Computed values

compound & symmetry & method & result \\
\hline
Ca2SbF & Cmce & r2SCAN+SOC & valence spin splitting 0.00 meV; valence spin splitting coefficient α 0.00 eV Å; conduction spin splitting 0.00 meV; conduction spin splitting coefficient α 0.00 eV Å \\
Ag$_{5}$Br$_{4}$F & R3m, rhombohedral & r2SCAN+SOC & valence spin splitting 0.00 meV; conduction spin splitting 0.00 meV \\